Calculated properties

nickel tantalate (space group P4$_2$/mnm) (species: O2) was studied in DFT (r2SCAN), where its energy cost of O$_2$ loss equals 5.24 eV per molecule and its relative mass loss Δm/m$_0$ for the first O$_2$ release step equals 3.1 %.
double perovskite Ba2MnWO6 (space group Fm-3m) was studied in r2SCAN+U, where its energy cost of O$_2$ loss equals 8.20 eV per molecule and its relative mass loss Δm/m$_0$ for the first O$_2$ release step equals 7.9 %.
Li$_3$O$_4$U (space group I4/mmm) was studied in r2SCAN+U, where its energy cost of O$_2$ loss equals 9.17 eV per molecule and its relative mass loss Δm/m$_0$ for the first O$_2$ release step equals 2.0 %.
Within r2SCAN+U, Li$_2$O$_9$Si$_2$V$_2$ (space group Pbcn) (remark: the crystal is unstable) is found to have an energy cost of O$_2$ loss of 1.56 eV per molecule.